Formula & Space group & Case & Method & Remark & Result \\
\hline
EtOH adsorbed on hydroxylated monoclinic ZrO2(-111), with 2.3 terminal OH, 2.3 bridging OH and 2.3 H2O per nm² & - & molecular adsorption, coverage 0.75 nm⁻² & HSE06-D3//r2SCAN+rVV10 & not checked against measurements & E_ads (negative for stable adsorption) -1.18 eV \\
bare θ-TaN(0001), ending in Ta & - & surface Ta atom (bonded to H and 3 N, and to O of the adsorbate; level with the adsorbate-free surface's top heavy atom; one of 2 alike) beside reacted EtOH (split into C2H5O (on Ta) and H (on Ta)), θ = 1.12 nm⁻² & RPBE ΔSCF on r2SCAN+rVV10 geometries & its lab check passed, but had no case like this; the surface is metastable, as it has a lower form; its calibration, in a metal, may not carry over; other products may be lower & binding energy of the Ta 4f7/2 photoemission line (zero at the Fermi level, calibrated using one measured line) 23.01 eV \\
interstitial hydrogen near the interfaces of SiO2 with the two polar faces of Al0.25Ga0.75N & - & a-SiO2, 3.6 Å from interface 1 on metal-polar Al0.25Ga0.75N(0001), 1 O neighbours for q = +1, 1 Si neighbours for q = -1 & TASK & one site in one model; a metastable level in HSE06; the defect moves or rebonds away from this site; not converged with the cell's size; the same calculation in HSE06 missed its lab check & energy of the 0/-1 transition level relative to the valence-band edge of Al0.25Ga0.75N 1.00 eV \\
vapor-phase ligand metathesis of WHCl5 with BH3 giving WH2Cl4 and BH2Cl & - & - & transition-state theory with Eckart tunneling on PBE0-D3(BJ)//ωB97X-D3(BJ) (ωB97X-V for some structures) & not checked against measurements; in ωB97M-V at 300 °C it's limited by collisions, so only an upper bound; overstated, as the saddle lies below the reactants; another path may be far faster & common logarithm of the high-pressure limiting rate coefficient in cm³ molecule⁻¹ s⁻¹ at 100 °C -9.2; common logarithm of the high-pressure limiting rate coefficient in cm³ molecule⁻¹ s⁻¹ at 200 °C -9.2; common logarithm of the high-pressure limiting rate coefficient in cm³ molecule⁻¹ s⁻¹ at 300 °C -9.1; common logarithm of the high-pressure limiting rate coefficient in cm³ molecule⁻¹ s⁻¹ at 400 °C -9.1 \\
PbZrO3 & Pbam & Au on Pb's site, on the 4h site with 8 O neighbours at a mean 2.73 Å & r2SCAN with HSE06 band edges & this method missed its lab check & highest stable charge q 3 e; lowest stable charge state -3 e \\
bixbyite In2O3 & Ia-3 & Ga on In's site next to Zr on In's site, charge +1, on the In site with 6 O at 2.18 Å and the In site with 6 O at 2.13 to 2.23 Å & r2SCAN & such values missed their lab check & O 1s XPS binding energy shift from the pristine host (initial-state approximation, one atom 0.8 Å away from the defect center) 0.36 eV; O 1s EB(defective) − EB(pristine), initial state only, single atom, 3rd highest value of 3 kinds of site at 2.5 Å from the defect centre 0.26 eV; initial-state O 1s core-level shift (ΔBE) from pristine bulk for one atom in the shell 2.5 Å from the defect center, ranked 2nd of the shell's 3 site classes by decreasing value 0.42 eV; initial-state O 1s ΔBE referenced to the defect-free host (1 atom, distance to defect center 2.5 Å, algebraic maximum over 3 nonequivalent sites at that distance) 0.52 eV; O 1s XPS binding energy shift from the pristine host (initial-state approximation, one atom 2.6 Å away from the defect center) 0.24 eV; O 1s XPS binding energy shift from the pristine host (initial-state approximation, one atom 2.9 Å away from the defect center) 0.29 eV \\
gas-phase dissociative ionization e⁻ + Hf(OMe)4(PMe3) → Hf(OMe)3(PMe3) + OCH3⁺ (rearranged) + 2 e⁻ & - & - & B2GP-PLYP-D3(BJ)//ωB97X-D3(BJ) & not checked against measurements & 0 K thermochemical threshold energy 12.28 eV \\
amorphous Ga-Zn oxide (Ga:Zn = 2:1) & - & Ga atom (bonded to 4 O at 1.82 to 1.88 Å) (the 3rd highest in coupling of 4 such), defect-free, quenched sample 3 & LAK on r2SCAN geometries & such values missed their lab check; a learned potential made the glass & ⁷¹Ga quadrupole coupling constant (C_Q) -13.1 MHz \\
fluorinated monoclinic HfO2(-111), with 18.3 F per nm² & - & reaction Hf* + 4 F* + 3 H(Me2amd)(g) → Hf vacancy + HfF(Me2amd)3(g) + 3 HF(g) (Me2amd = N,N'-dimethylacetamidinate) at a top Hf atom (originally bonded to 6 F; already out on the surface, 6.3 Å from its lattice site), in a rebuilt form of the surface, 1.31 nm² cell & ωB97M-V//r2SCAN+rVV10 & r2SCAN+rVV10 missed its lab check on which materials etch; the surface has many rebuilt forms, and lower ones may exist; the surface is metastable, as it has a lower form & overall reaction energy per atom removed 3.68 eV \\
a-In–Ga–Zn–O with cation ratio In:Ga:Zn = 2:3:1 & - & H atom (neighbours Ga at 1.53 Å (which has 3 O); nearest O at 2.33 and 2.36 Å) at an O vacancy holding one H (charge 0; as H on metal; the missing O was bonded to 2 In and 2 Ga; nearest metals Ga at 2.0 Å, In at 2.1 Å, Ga at 2.2 Å, In at 2.2 Å and Zn at 3.4 Å) & r2SCAN & a learned potential made the glass; it may ionize in a larger cell; this form is never the stable one in HSE06 & site-projected s spin magnetisation (PAW sphere) 0.016 electrons \\
gas-phase abstraction Nb((CH3)3CN)(N(CH3)2)3 + CH3 → Nb(CH3C(CH2)(CH3)N)(N(CH3)2)3 + CH4 & - & - & ωB97X-D3(BJ) & - & Δ‡S at 298 K and 1 bar (doublet PES, referenced to separated reactants) -125.5 J/(mol K); zero-point energy correction to the activation enthalpy from separated reactants (doublet pathway) -3.8 kJ mol⁻¹ \\
carbon substituting for silicon with added hydrogen close to the interface between HfO2 and Si(001) & - & top interface HfO2/Si(001), no. 1, 3.2 Å on the Si side & HSE06 & one site in one model; the passivant doesn't stay bonded at the defect; its depth differs with its charge; not checked against measurements & binding energy Eb with respect to a free H atom (EF at the Si VBM, Eb > 0 if bound) 3.41 eV; binding energy Eb with respect to a free H atom (EF at Si mid-gap, Eb > 0 if bound) 2.84 eV \\